Calculated properties

formula  symmetry  case  method  remark  result
CHCC* → CCC* + H* on Ru(10-15)  -  -  optB88-vdW//rev-vdW-DF2  not checked against measurements  Δ_rE for separately adsorbed species 0.36 eV
hexagonal Lu₃Ni₇B₂  No. 194  r2SCAN-relaxed structure  r²SCAN+SOC + Boltzmann transport with a constant mean free path  not checked against measurements  orbital magnetoresistance with the field perpendicular to the current (three-axis average, field × mean free path = 100 T nm) 2.4 %; orbital magnetoresistance with the field perpendicular to the current (three-axis average, field × mean free path = 1000 T nm) 56 %; longitudinal orbital magnetoresistance Δρ/ρ at Bℓ = 100 T nm, averaged over three axes 0.90 %; longitudinal orbital magnetoresistance Δρ/ρ at Bℓ = 1000 T nm, averaged over three axes 17 %
dissociation step *Si(CH₃)₂ → *SiCH₃ + *CH₃ on the (110) facet of W  -  -  harmonic transition-state theory on rev-vdW-DF2  this method missed its lab check on barriers  200 °C forward rate constant, log10(k/s⁻¹) 11.2; 300 °C forward rate constant, log10(k/s⁻¹) 11.5; 400 °C forward rate constant, log10(k/s⁻¹) 11.7; log10 k_b (s⁻¹ per site, unit coverages) at 300 °C 2.1
substitutional defect N_S in an unsupported 1T-HfS₂ sheet one monolayer thick  -  -  DFT-HSE06  depends on the cell's size; a lower bound, as the guest's own compounds aren't counted; not checked against measurements  neutral-state formation energy, Hf-rich, relative to N₂ gas for N -0.44 eV; neutral-state formation energy, S-rich, relative to N₂ gas for N 2.22 eV